Calculated properties

crystal & space group & case & method & result \\
\hline
Co$_2$AuCuSn$_4$ & P$\bar{3}$m1 & (10$\bar{1}$0) surface, 10.5 Å film & r2SCAN & density of states within about 0.2 eV of the Fermi level 0.696 states/eV per atom \\
FePd$_5$Cu$_6$ & Immm & (001) surface, 5.7 Å film & PBEsol & density of states within about 0.2 eV of the Fermi level 0.723 states/eV per atom; spin polarisation near the Fermi level -39.89 %; largest spin moment on one atom 3.169 μB \\
LaAuGe & - & (11$\bar{2}$0)-oriented film, about 9 Å thick (on the ordered crystal's own axes), with Ag for the outermost Au & PBEsol & density of states within about 0.2 eV of the Fermi level 0.696 states/eV per atom \\
Zr$_2$TaMoC$_4$ & R3m & (11$\bar{2}$0) surface, 6.4 Å film & r2SCAN & density of states within about 0.2 eV of the Fermi level 0.403 states/eV per atom \\
Ta4CN & C2/m & (010) surface, 6.2 Å film & r²SCAN+D3(BJ) & density of states within about 0.2 eV of the Fermi level 0.710 states/eV per atom \\
Au$_2$Pd$_3$Sn$_2$ & C2/m & - & PBEsol & density of states within about 0.2 eV of the Fermi level 0.310 states/eV per atom; shear modulus (Hill average) 31.23 GPa; Young's modulus (Hill average) 87.38 GPa; Poisson's ratio (Hill average) 0.399; longitudinal speed of sound in a polycrystal 3.747 km/s; transverse speed of sound in a polycrystal 1.538 km/s \\
AuAg$_6$Zn$_2$ & - & (110)-oriented film, about 11 Å thick (on the ordered crystal's own axes), with Cu for the outermost Ag & HSE06 & density of states within about 0.2 eV of the Fermi level 0.218 states/eV per atom \\
NbMoN & P3m1 & (11$\bar{2}$0) surface, 6.2 Å film & PBEsol & density of states within about 0.2 eV of the Fermi level 0.818 states/eV per atom \\
MoRuAl & I4mm & (110) surface, 6.2 Å film & HSE06 & density of states within about 0.2 eV of the Fermi level 0.487 states/eV per atom \\
MgRuCoSi & F-43m & (110) surface, 12.3 Å film & LDA & density of states within about 0.2 eV of the Fermi level 0.907 states/eV per atom \\
Y$_5$ScCu$_4$ & P4/mmm & (110) surface, 9.7 Å film & HISS & density of states within about 0.2 eV of the Fermi level 0.788 states/eV per atom \\
WRu$_3$ & I4/mmm & (100) surface, 9.5 Å film & HSE06 & density of states within about 0.2 eV of the Fermi level 0.661 states/eV per atom \\